First-principles data

crystal & system & theory & remark & result \\
\hline
the aqueous cleavage of the W-O bond of WO2(OH)-OWO2OH (a cluster model of WO3) by HO2⁻ (keeping its O-O bond) & 3 further explicit waters, etchant at 1 mol/L, a path on which the metal first binds the new group & r2SCAN-D4/SMD//B3LYP-D4 & this method missed its lab check; in ωB97M-V/SMD it lies below a neighboring minimum, so is no barrier from that side; includes the metal's uptake of water; the metal may hold too few waters; forms with a further bridge, which can be much lower, were left out & G_rel of the 2nd TS (H transfer, 25 °C, reference: reactants at infinite separation) -101.6 kJ mol⁻¹; ΔG‡ for W-O bond cleavage via TS3 measured from the separated reactants at 25 °C -77.2 kJ mol⁻¹ \\
aqueous cleavage of the Si-O bond of Si(OH)3-OAl(OH)3⁻ (a cluster model of a silicate of Al) by HF with H3O⁺ & 3 further explicit waters, etchant at 1 mol/L, its parts already together, associative path & ωB97M-V/C-PCM//B3LYP-D4 & this method missed its lab check; in ωB97M-V/SMD it lies below a neighboring minimum, so is no barrier from that side; includes the metal's uptake of water; the metal may hold too few waters; forms with a further bridge, which can be much lower, were left out & G_rel of the 2nd TS (2 H transfers, T = 25 °C, zero at isolated reactants) -19.6 kJ mol⁻¹; relative Gibbs energy of TS4 (hydrogen transfer, 25 °C, separated reactants taken as zero) -27.0 kJ mol⁻¹ \\
the aqueous cleavage of the Si-O bond of SiF3-OB(OH)2 (a cluster model of borosilicate glass) by HF with H3O⁺ & 3 further explicit waters, etchant at 1 mol/L, its parts already together, associative path & ωB97M-V/C-PCM//B3LYP-D4 & this method missed its lab check; a structure keeps a stray imaginary mode & Gibbs free energy of TS2 (Si–O bond formation with H transfer) relative to the separated reactants at 25 °C 43.1 kJ mol⁻¹ \\
Si-O hydrolysis aided by H2NCH2CH2NH2 (aqueous, SiO2 modeled as the cluster Si(OSiH3)2F-OSiH3) & 3 further explicit waters, etchant at 1 mol/L, associative path & ωB97M-V/C-PCM//B3LYP-D4 & this method missed its lab check; in ωB97M-V/SMD it lies below a neighboring minimum, so is no barrier from that side & G_rel of the 2nd TS (H transfer, 25 °C, reference: reactants at infinite separation) 16.7 kJ mol⁻¹ \\